First-principles data

Formula; Symmetry; System; Functional; Remark; Result
C6H8AgIN2; P-1, no. 2; electron transport; HSE06 + SOC; -; "300 K Seebeck coefficient when doped to 1e+18 carriers per cubic centimeter -612 uV/K; 300 K Seebeck coefficient when doped to 1e+19 carriers per cubic centimeter -414 uV/K; 300 K Seebeck coefficient when doped to 1e+20 carriers per cubic centimeter -217 uV/K; 300 K Seebeck coefficient when doped to 1e+21 carriers per cubic centimeter -51 uV/K"
ZnIr2S4; Fd-3m, no. 227; p-type conduction; HSE06 + SOC; -; "300 K Seebeck coefficient when doped to 1e+18 carriers per cubic centimeter 750 uV/K; 300 K Seebeck coefficient when doped to 1e+19 carriers per cubic centimeter 552 uV/K; 300 K Seebeck coefficient when doped to 1e+20 carriers per cubic centimeter 354 uV/K; 300 K Seebeck coefficient when doped to 1e+21 carriers per cubic centimeter 159 uV/K"
MgCdTe2; Cm; electrons; HSE06 + SOC; -; "300 K Seebeck coefficient when doped to 1e+18 carriers per cubic centimeter -255 uV/K; 300 K Seebeck coefficient when doped to 1e+19 carriers per cubic centimeter -95 uV/K; 300 K Seebeck coefficient when doped to 1e+20 carriers per cubic centimeter -25 uV/K"
Sr2LaSbO6; P2_1/c, no. 14; electron transport; HSE06 + SOC; -; "300 K Seebeck coefficient when doped to 1e+18 carriers per cubic centimeter -467 uV/K; 300 K Seebeck coefficient when doped to 1e+19 carriers per cubic centimeter -275 uV/K; 300 K Seebeck coefficient when doped to 1e+20 carriers per cubic centimeter -115 uV/K; 300 K Seebeck coefficient when doped to 1e+21 carriers per cubic centimeter -47 uV/K"
orthorhombic calcium metaplumbate; -; p-type conduction; HSE06 + SOC; -; "300 K Seebeck coefficient when doped to 1e+18 carriers per cubic centimeter 576 uV/K; 300 K Seebeck coefficient when doped to 1e+19 carriers per cubic centimeter 381 uV/K; 300 K Seebeck coefficient when doped to 1e+20 carriers per cubic centimeter 217 uV/K; 300 K Seebeck coefficient when doped to 1e+21 carriers per cubic centimeter 108 uV/K"
Rb2Zn3S4; Ibam, no. 72; p-type conduction; HSE06 + SOC; -; "300 K Seebeck coefficient when doped to 1e+18 carriers per cubic centimeter 693 uV/K; 300 K Seebeck coefficient when doped to 1e+19 carriers per cubic centimeter 496 uV/K; 300 K Seebeck coefficient when doped to 1e+20 carriers per cubic centimeter 303 uV/K; 300 K Seebeck coefficient when doped to 1e+21 carriers per cubic centimeter 131 uV/K"
GaAl(BO3)2; R-3, no. 148; electron transport; HSE06 + SOC; -; "300 K Seebeck coefficient when doped to 1e+18 carriers per cubic centimeter -530 uV/K; 300 K Seebeck coefficient when doped to 1e+19 carriers per cubic centimeter -333 uV/K; 300 K Seebeck coefficient when doped to 1e+20 carriers per cubic centimeter -148 uV/K; 300 K Seebeck coefficient when doped to 1e+21 carriers per cubic centimeter -34 uV/K"
KZnB3O6; P-1; holes; r²SCAN + SOC; -; "300 K Seebeck coefficient when doped to 1e+18 carriers per cubic centimeter 727 uV/K; 300 K Seebeck coefficient when doped to 1e+19 carriers per cubic centimeter 528 uV/K; 300 K Seebeck coefficient when doped to 1e+20 carriers per cubic centimeter 331 uV/K; 300 K Seebeck coefficient when doped to 1e+21 carriers per cubic centimeter 144 uV/K"
K3(B12H12)I; R-3m; holes; HSE06 + SOC; -; "300 K Seebeck coefficient when doped to 1e+18 carriers per cubic centimeter 705 uV/K; 300 K Seebeck coefficient when doped to 1e+19 carriers per cubic centimeter 507 uV/K; 300 K Seebeck coefficient when doped to 1e+20 carriers per cubic centimeter 309 uV/K; 300 K Seebeck coefficient when doped to 1e+21 carriers per cubic centimeter 109 uV/K"
benitoite (BaTiSi3O9); -; electron transport; r²SCAN + SOC; The electrons are so heavy that they may hop rather than move in bands, which the calculation assumes; "300 K Seebeck coefficient when doped to 1e+18 carriers per cubic centimeter -824 uV/K; 300 K Seebeck coefficient when doped to 1e+19 carriers per cubic centimeter -626 uV/K; 300 K Seebeck coefficient when doped to 1e+20 carriers per cubic centimeter -428 uV/K; 300 K Seebeck coefficient when doped to 1e+21 carriers per cubic centimeter -232 uV/K"
SrCa5Se6; C2/m, no. 12; p-type conduction; r²SCAN + SOC; -; "300 K Seebeck coefficient when doped to 1e+18 carriers per cubic centimeter 489 uV/K; 300 K Seebeck coefficient when doped to 1e+19 carriers per cubic centimeter 293 uV/K; 300 K Seebeck coefficient when doped to 1e+20 carriers per cubic centimeter 122 uV/K; 300 K Seebeck coefficient when doped to 1e+21 carriers per cubic centimeter 34 uV/K"
CoSc7Br12; R-3, no. 148; p-type conduction; HSE06 + SOC; -; "300 K Seebeck coefficient when doped to 1e+18 carriers per cubic centimeter 713 uV/K; 300 K Seebeck coefficient when doped to 1e+19 carriers per cubic centimeter 514 uV/K; 300 K Seebeck coefficient when doped to 1e+20 carriers per cubic centimeter 316 uV/K; 300 K Seebeck coefficient when doped to 1e+21 carriers per cubic centimeter 114 uV/K"
InSn2Br5; I4/mcm, no. 140; electron transport; r²SCAN + SOC; -; "300 K Seebeck coefficient when doped to 1e+18 carriers per cubic centimeter -493 uV/K; 300 K Seebeck coefficient when doped to 1e+19 carriers per cubic centimeter -296 uV/K; 300 K Seebeck coefficient when doped to 1e+20 carriers per cubic centimeter -107 uV/K; 300 K Seebeck coefficient when doped to 1e+21 carriers per cubic centimeter -42 uV/K"
Y2MgPtO6; P2_1/c, no. 14; p-type conduction; HSE06 + SOC; -; "300 K Seebeck coefficient when doped to 1e+18 carriers per cubic centimeter 595 uV/K; 300 K Seebeck coefficient when doped to 1e+19 carriers per cubic centimeter 398 uV/K; 300 K Seebeck coefficient when doped to 1e+20 carriers per cubic centimeter 209 uV/K; 300 K Seebeck coefficient when doped to 1e+21 carriers per cubic centimeter 77 uV/K"
ScV3O9; C2/c, no. 15; p-type conduction; HSE06 + SOC; The holes are so heavy that they may hop rather than move in bands, which the calculation assumes; "300 K Seebeck coefficient when doped to 1e+18 carriers per cubic centimeter 767 uV/K; 300 K Seebeck coefficient when doped to 1e+19 carriers per cubic centimeter 568 uV/K; 300 K Seebeck coefficient when doped to 1e+20 carriers per cubic centimeter 369 uV/K; 300 K Seebeck coefficient when doped to 1e+21 carriers per cubic centimeter 166 uV/K"
CaMg2Ga2N4; Cm; holes; HSE06 + SOC; -; "300 K Seebeck coefficient when doped to 1e+18 carriers per cubic centimeter 722 uV/K; 300 K Seebeck coefficient when doped to 1e+19 carriers per cubic centimeter 524 uV/K; 300 K Seebeck coefficient when doped to 1e+20 carriers per cubic centimeter 328 uV/K; 300 K Seebeck coefficient when doped to 1e+21 carriers per cubic centimeter 146 uV/K"
hessite (silver telluride); -; p-type conduction; r²SCAN + SOC; The undoped crystal's own electrons and holes change the coefficient by 10 μV/K or more up to 10²⁰ per cm³ at 300 K, up to 10²⁰ at 600 K and up to 10²⁰ at 900 K, and the second set's often at heavier doping and lower temperature too. Those values hang on the overlap, and on giving electrons and holes the same relaxation time. r2SCAN can close a real gap. HSE06 gives these bands a gap of 0.03 eV; "300 K Seebeck coefficient when doped to 1e+18 carriers per cubic centimeter 6 uV/K; 300 K Seebeck coefficient when doped to 1e+19 carriers per cubic centimeter 40 uV/K; 300 K Seebeck coefficient when doped to 1e+20 carriers per cubic centimeter 145 uV/K; 300 K Seebeck coefficient when doped to 1e+21 carriers per cubic centimeter 58 uV/K"
α-quartz GeO2; P3121; electrons; r²SCAN + SOC; -; "300 K Seebeck coefficient when doped to 1e+18 carriers per cubic centimeter -381 uV/K; 300 K Seebeck coefficient when doped to 1e+19 carriers per cubic centimeter -192 uV/K; 300 K Seebeck coefficient when doped to 1e+20 carriers per cubic centimeter -58 uV/K"
alpha-bismuth arsenate; -; electron transport; HSE06 + SOC; -; "300 K Seebeck coefficient when doped to 1e+18 carriers per cubic centimeter -567 uV/K; 300 K Seebeck coefficient when doped to 1e+19 carriers per cubic centimeter -370 uV/K; 300 K Seebeck coefficient when doped to 1e+20 carriers per cubic centimeter -186 uV/K; 300 K Seebeck coefficient when doped to 1e+21 carriers per cubic centimeter -61 uV/K"
Cu2HgSnTe2S2; Fmm2, no. 42; electron transport; r²SCAN + SOC; The undoped crystal's own electrons and holes change the coefficient by 10 μV/K or more up to 10¹⁹ per cm³ at 300 K, up to 10²⁰ at 600 K and up to 10²⁰ at 900 K, and the second set's often at heavier doping and lower temperature too. Those values, of which some even have their sign reversed, hang on the overlap, and on giving electrons and holes the same relaxation time. r2SCAN can close a real gap. HSE06 gives these bands a gap of 0.23 eV; "300 K Seebeck coefficient when doped to 1e+18 carriers per cubic centimeter 5 uV/K; 300 K Seebeck coefficient when doped to 1e+19 carriers per cubic centimeter -1 uV/K; 300 K Seebeck coefficient when doped to 1e+20 carriers per cubic centimeter -43 uV/K"
beta-TeO2; Pbca; holes; HSE06 + SOC; -; "300 K Seebeck coefficient when doped to 1e+18 carriers per cubic centimeter 534 uV/K; 300 K Seebeck coefficient when doped to 1e+19 carriers per cubic centimeter 340 uV/K; 300 K Seebeck coefficient when doped to 1e+20 carriers per cubic centimeter 175 uV/K; 300 K Seebeck coefficient when doped to 1e+21 carriers per cubic centimeter 78 uV/K"
LaP7; P2_1/c, no. 14; p-type conduction; HSE06 + SOC; -; "300 K Seebeck coefficient when doped to 1e+18 carriers per cubic centimeter 616 uV/K; 300 K Seebeck coefficient when doped to 1e+19 carriers per cubic centimeter 418 uV/K; 300 K Seebeck coefficient when doped to 1e+20 carriers per cubic centimeter 230 uV/K; 300 K Seebeck coefficient when doped to 1e+21 carriers per cubic centimeter 76 uV/K"
MgSc2HfN4; P2/m; electrons; r²SCAN + SOC; The undoped crystal's own electrons and holes change the coefficient by 10 μV/K or more up to 10¹⁸ per cm³ at 300 K, up to 10¹⁹ at 600 K and up to 10²⁰ at 900 K, and the second set's often at heavier doping and lower temperature too. Those values hang on the gap, and on giving electrons and holes the same relaxation time. r2SCAN usually makes a gap too narrow. HSE06 gives these bands a gap of 0.72 eV; "300 K Seebeck coefficient when doped to 1e+18 carriers per cubic centimeter -284 uV/K; 300 K Seebeck coefficient when doped to 1e+19 carriers per cubic centimeter -195 uV/K; 300 K Seebeck coefficient when doped to 1e+20 carriers per cubic centimeter -64 uV/K"
BaTeS2; Imm2; electrons; HSE06 + SOC; -; "300 K Seebeck coefficient when doped to 1e+18 carriers per cubic centimeter -535 uV/K; 300 K Seebeck coefficient when doped to 1e+19 carriers per cubic centimeter -339 uV/K; 300 K Seebeck coefficient when doped to 1e+20 carriers per cubic centimeter -164 uV/K; 300 K Seebeck coefficient when doped to 1e+21 carriers per cubic centimeter -66 uV/K"
CaLa2PtO6; P2_1/c, no. 14; electron transport; r²SCAN + SOC; -; "300 K Seebeck coefficient when doped to 1e+18 carriers per cubic centimeter -716 uV/K; 300 K Seebeck coefficient when doped to 1e+19 carriers per cubic centimeter -518 uV/K; 300 K Seebeck coefficient when doped to 1e+20 carriers per cubic centimeter -323 uV/K; 300 K Seebeck coefficient when doped to 1e+21 carriers per cubic centimeter -143 uV/K"
Bi(HSeO3)(SeO3); Cc, no. 9; p-type conduction; HSE06 + SOC; -; "300 K Seebeck coefficient when doped to 1e+18 carriers per cubic centimeter 711 uV/K; 300 K Seebeck coefficient when doped to 1e+19 carriers per cubic centimeter 513 uV/K; 300 K Seebeck coefficient when doped to 1e+20 carriers per cubic centimeter 315 uV/K; 300 K Seebeck coefficient when doped to 1e+21 carriers per cubic centimeter 127 uV/K"
Ba8ZrTi7O24; I4mm, no. 107; electron transport; r²SCAN + SOC; -; "300 K Seebeck coefficient when doped to 1e+18 carriers per cubic centimeter -528 uV/K; 300 K Seebeck coefficient when doped to 1e+19 carriers per cubic centimeter -330 uV/K; 300 K Seebeck coefficient when doped to 1e+20 carriers per cubic centimeter -135 uV/K; 300 K Seebeck coefficient when doped to 1e+21 carriers per cubic centimeter -26 uV/K"
strontium zinc oxide; Pna2_1, no. 33; electron transport; HSE06 + SOC; -; "300 K Seebeck coefficient when doped to 1e+18 carriers per cubic centimeter -364 uV/K; 300 K Seebeck coefficient when doped to 1e+19 carriers per cubic centimeter -177 uV/K; 300 K Seebeck coefficient when doped to 1e+20 carriers per cubic centimeter -52 uV/K"
CuSbS3; R-3; holes; r²SCAN + SOC; The undoped crystal's own electrons and holes change the coefficient by 10 μV/K or more up to 10¹⁸ per cm³ at 300 K, up to 10¹⁹ at 600 K and up to 10²⁰ at 900 K, and the second set's often at heavier doping and lower temperature too. Those values, of which some even have their sign reversed, hang on the gap, and on giving electrons and holes the same relaxation time. r2SCAN usually makes a gap too narrow. HSE06 gives these bands a gap of 0.86 eV; "300 K Seebeck coefficient when doped to 1e+18 carriers per cubic centimeter 597 uV/K; 300 K Seebeck coefficient when doped to 1e+19 carriers per cubic centimeter 417 uV/K; 300 K Seebeck coefficient when doped to 1e+20 carriers per cubic centimeter 231 uV/K; 300 K Seebeck coefficient when doped to 1e+21 carriers per cubic centimeter 76 uV/K"
Sc2S3; C2/m; holes; HSE06 + SOC; -; "300 K Seebeck coefficient when doped to 1e+18 carriers per cubic centimeter 488 uV/K; 300 K Seebeck coefficient when doped to 1e+19 carriers per cubic centimeter 296 uV/K; 300 K Seebeck coefficient when doped to 1e+20 carriers per cubic centimeter 134 uV/K; 300 K Seebeck coefficient when doped to 1e+21 carriers per cubic centimeter 48 uV/K"
Bi3AsSe3; P2_1/m, no. 11; electron transport; r²SCAN + SOC; The undoped crystal's own electrons and holes change the coefficient by 10 μV/K or more up to 10¹⁹ per cm³ at 300 K, up to 10¹⁹ at 600 K and up to 10²⁰ at 900 K, and the second set's often at heavier doping and lower temperature too. Those values hang on the gap, and on giving electrons and holes the same relaxation time. r2SCAN usually makes a gap too narrow. HSE06 gives these bands a gap of 0.04 eV; "300 K Seebeck coefficient when doped to 1e+18 carriers per cubic centimeter -69 uV/K; 300 K Seebeck coefficient when doped to 1e+19 carriers per cubic centimeter -175 uV/K; 300 K Seebeck coefficient when doped to 1e+20 carriers per cubic centimeter -71 uV/K; 300 K Seebeck coefficient when doped to 1e+21 carriers per cubic centimeter -35 uV/K"
Ba2MgGe2O7; P-421m; holes; r²SCAN + SOC; The holes are so heavy that they may hop rather than move in bands, which the calculation assumes; "300 K Seebeck coefficient when doped to 1e+18 carriers per cubic centimeter 794 uV/K; 300 K Seebeck coefficient when doped to 1e+19 carriers per cubic centimeter 595 uV/K; 300 K Seebeck coefficient when doped to 1e+20 carriers per cubic centimeter 396 uV/K; 300 K Seebeck coefficient when doped to 1e+21 carriers per cubic centimeter 195 uV/K"